Computed values

Task: estimate the N12 result for CuAlI4 (I-4) (remark: doubtful: it relaxed to a cell whose proportions differ from the given one's by over 8%).
Answer: calculated direct band gap 2.903 eV

Task: estimate the GGA-PBEsol result for tetragonal ZnCdMg₂O₄ (P4mm, No. 99) ((001)-plane biaxial strain: -4.5%).
Answer: calculated direct band gap 1.347 eV

Task: estimate the B1WC result for monoclinic HgSnTeSe (Cm, No. 8).
Answer: calculated direct band gap 1.467 eV

Task: estimate the HSE result for triclinic CuY₃O₆ (P1̄, No. 2).
Answer: calculated direct band gap 2.511 eV

Task: estimate the HSE result for monoclinic NiAs₂ (C2/c, No. 15).
Answer: calculated direct band gap 1.310 eV
In the lab, NiAs2 (β, rammelsbergite, marcasite type, Pnnm) shows a band gap of 0.05 eV (ceramic, thermal gap, approximate, from data at 400-500 K, resistivity vs temperature).

Task: estimate the HSE result for monoclinic HgCN₂ (P2₁/c, No. 14) (-1.2% uniaxial deformation along [001]).
Answer: calculated direct band gap 3.390 eV

Task: estimate the r²SCAN result for rhombohedral AuLaO₂ (R3̄m, No. 166).
Answer: calculated direct band gap 2.933 eV

Task: estimate the HSE result for cubic BiIrTi (F4̄3m, No. 216).
Answer: calculated direct band gap 1.451 eV and directional harmonic mean hole mass ⟨1/mh*⟩⁻¹ 0.401 m0